First-principles data

LDA gives the neutral Vac_Se defect (next to 3 Cd and 1 Hg) in Cd3HgSe2Te2 [Pm, monoclinic] (supercell size: 32 atoms, reference: pure elements) (remark: doubtful: it includes the strain energy of another functional's geometry) a defect formation enthalpy ΔHf of 2.33 eV.

PET-OMat-S (machine-learned potential) gives a neutral Pt vacancy in PtCu6 [R-3m] (28-atom cell, Cu-rich) a defect formation enthalpy ΔHf of 1.01 eV.

HSE gives the neutral Al_Ga defect (site 2 of 3) in Ga3AlP2As2 [Pm, monoclinic] (supercell size: 32 atoms, reference: pure elements) (remark: doubtful: it includes the strain energy of another functional's geometry) a defect formation enthalpy ΔHf of -0.36 eV.

LDA predicts that the neutral S_Se defect (site 2 of 2) in ordered CdS0.4Se0.6 [C2, monoclinic] (supercell size: 40 atoms, reference: pure elements) (remark: doubtful: it includes the strain energy of another functional's geometry) has a defect formation enthalpy ΔHf of -0.12 eV.